Na2GeBr2Cl2 (Cmmm), +3% uniaxial strain along [010]; HLE16 (remark: doubtful); direction-averaged optical dielectric constant 2.919; polarization-averaged long-wavelength refractive index 1.709
TiCs2Br4Cl2 (I4/mmm); LDA; direction-averaged optical dielectric constant 3.708; polarization-averaged long-wavelength refractive index 1.926
InHgCsCl6 (P312); LDA; direction-averaged optical dielectric constant 2.961; polarization-averaged long-wavelength refractive index 1.721; extraordinary minus ordinary refractive index -0.159; lowest q = 0 optical phonon frequency ν_opt (minus sign if imaginary) 27.94 cm⁻¹
Zn5CdS4Se2 (P3m1); PBEsol (remark: doubtful); direction-averaged optical dielectric constant 6.687; polarization-averaged long-wavelength refractive index 2.586
chalcopyrite ZnGeP2 (I-42d), +1% (110) biaxial strain, out-of-plane dimension fixed; PBEsol (remark: doubtful); direction-averaged optical dielectric constant 12.50; polarization-averaged long-wavelength refractive index 3.535 [expt.: unstrained ZnGeP2 (chalcopyrite, I-42d): electronic permittivity 10.07, refractive index 3.09]
BaNa4As2 (R-3m); PBEsol (remark: doubtful); direction-averaged optical dielectric constant 10.01; polarization-averaged long-wavelength refractive index 3.164
CsBe4P3 (P4/mmm); PBEsol (remark: doubtful); direction-averaged optical dielectric constant 8.694; lattice thermal conductivity at 300 K, averaged over x, y and z 8.879 W/mK; lattice contribution to the thermal conductivity normal to the c axis at 300 K 11.77 W/mK; lattice thermal conductivity parallel to c (300 K) 3.102 W/mK; Tr(κL)/3 at 300 K with zero isotopic mass variance 8.879 W/mK; polarization-averaged long-wavelength refractive index 2.949
Rb2SeCl4IBr (I4mm); r²SCAN+D4; direction-averaged optical dielectric constant 3.836; polarization-averaged long-wavelength refractive index 1.958
Ta2PbO6 (P4/mmm); HLE16; direction-averaged optical dielectric constant 5.872; polarization-averaged long-wavelength refractive index 2.423; extraordinary minus ordinary refractive index -0.034
Zn3Cd4Te7 (R3m); PBEsol (remark: doubtful); direction-averaged optical dielectric constant 9.180; lattice thermal conductivity at 300 K, averaged over x, y and z 3.767 W/mK; lattice contribution to the thermal conductivity normal to the c axis at 300 K 3.978 W/mK; lattice thermal conductivity parallel to c (300 K) 3.345 W/mK; Tr(κL)/3 at 300 K with zero isotopic mass variance 3.834 W/mK; polarization-averaged long-wavelength refractive index 3.030
Sc2S2Te (Immm); PBEsol (remark: doubtful); direction-averaged optical dielectric constant 11.16; polarization-averaged long-wavelength refractive index 3.341
InAl4PAs4 (R3m), +1.5% uniaxial strain along [0001], other dimensions held; PBEsol (remark: doubtful); direction-averaged optical dielectric constant 10.17; polarization-averaged long-wavelength refractive index 3.189
SbGaSSe2 (R3m); r2SCAN (remark: doubtful); direction-averaged optical dielectric constant 9.614; polarization-averaged long-wavelength refractive index 3.101
SnCa2S3 (P-3m1); PBEsol; direction-averaged optical dielectric constant 7.319; lattice thermal conductivity at 300 K, averaged over x, y and z 2.607 W/mK; lattice contribution to the thermal conductivity normal to the c axis at 300 K 2.734 W/mK; lattice thermal conductivity parallel to c (300 K) 2.352 W/mK; Tr(κL)/3 at 300 K with zero isotopic mass variance 2.629 W/mK; polarization-averaged long-wavelength refractive index 2.705
Ca2SrAs2 (P-3m1); PBEsol+D3(BJ); direction-averaged optical dielectric constant 7.438; polarization-averaged long-wavelength refractive index 2.727; extraordinary minus ordinary refractive index 0.104
Rb2GeCl2Br4 (C2/m); PBEsol (remark: doubtful); direction-averaged optical dielectric constant 3.538; polarization-averaged long-wavelength refractive index 1.881
HfZr2O6 (P-31m); AM05+U; direction-averaged optical dielectric constant 5.139; polarization-averaged long-wavelength refractive index 2.267; extraordinary minus ordinary refractive index -0.195
Rb2Cs2HFBr2 (P2/m); PBEsol; direction-averaged optical dielectric constant 2.716; polarization-averaged long-wavelength refractive index 1.648
ordered CsZn0.5Mg0.5IBr2 (I4/mmm); PBEsol (remark: doubtful); direction-averaged optical dielectric constant 4.384; polarization-averaged long-wavelength refractive index 2.094
K2SrTa2O7 (I4/mmm), at 9 GPa; AK13; direction-averaged optical dielectric constant 3.760; polarization-averaged long-wavelength refractive index 1.939; extraordinary minus ordinary refractive index -0.100
NH4Cl (P-43m); r²SCAN+D4; direction-averaged optical dielectric constant 2.740; polarization-averaged long-wavelength refractive index 1.655; extraordinary minus ordinary refractive index 0.000 [expt.: NH4Cl (CsCl type, Pm-3m): electronic permittivity 2.62; NH4Cl (cubic, Pm-3m): refractive index 1.6426 (single crystal, at 589.3 nm, 298 K)]
CdS (P42/mnm), -3.6% uniaxial strain along [110], other dimensions held; PBEsol (remark: doubtful); direction-averaged optical dielectric constant 5.935; polarization-averaged long-wavelength refractive index 2.436 [expt.: unstrained CdS (P63mc): electronic permittivity 5.23; unstrained CdS (phase not stated): refractive index 2.5 (average)]
Cu4Zn2Si2Se5S3 (P1), +6.75% shear strain between [001] and [100]; r²SCAN+D3(BJ) (remark: doubtful); direction-averaged optical dielectric constant 7.491; polarization-averaged long-wavelength refractive index 2.737
AuRbO2 (Cmcm); r²SCAN+D3(BJ)-ATM; direction-averaged optical dielectric constant 3.422; polarization-averaged long-wavelength refractive index 1.850
SnZnNa2S4 (I-42m); r2SCAN; direction-averaged optical dielectric constant 4.219; polarization-averaged long-wavelength refractive index 2.054
Tl2ZnCl2 (I4/mmm), constrained to the HgTl2Cl2 lattice; r2SCAN; direction-averaged optical dielectric constant 4.278; polarization-averaged long-wavelength refractive index 2.068
ZnCu2I4 (P-42m); PBEsol; direction-averaged optical dielectric constant 5.910; polarization-averaged long-wavelength refractive index 2.431
Cd2MgBeTe4 (Cm); r2SCAN; direction-averaged optical dielectric constant 6.673; polarization-averaged long-wavelength refractive index 2.583
SnIn2ZnO6 (R3), under uniaxial strain of +2.4% in the [0001] direction, other dimensions fixed; PBEsol (remark: doubtful); direction-averaged optical dielectric constant 5.085; polarization-averaged long-wavelength refractive index 2.255
Al2NP (Pmc21); PBEsol (remark: doubtful); direction-averaged optical dielectric constant 7.858; polarization-averaged long-wavelength refractive index 2.803
ordered TiPtGe0.5Si0.5 (R3m), biaxially strained by -3% in the (0001) plane; PBEsol (remark: doubtful); direction-averaged optical dielectric constant 18.53; polarization-averaged long-wavelength refractive index 4.304
CaAlTaO5 (C2/c); r²SCAN+D3(BJ); direction-averaged optical dielectric constant 3.664; polarization-averaged long-wavelength refractive index 1.914